Q: What does r²SCAN give for tetragonal HfMn2As2 in I4/mmm (keeping the HfMn2P2 lattice)?
A: The elastic constant C33 is 476.4 GPa, the elastic constant C44 is 97.70 GPa, the Poisson's ratio (Hill average) is 0.373, the longitudinal speed of sound in a polycrystal is 6.234 km/s, the transverse speed of sound in a polycrystal is 2.803 km/s and the elastic Debye temperature is 401.4 K.

Q: What does PET-MAD-S 1.6 (machine-learned potential) give for orthorhombic Au2Cu in Cmcm?
A: The volume is 15.8 Å³ per atom.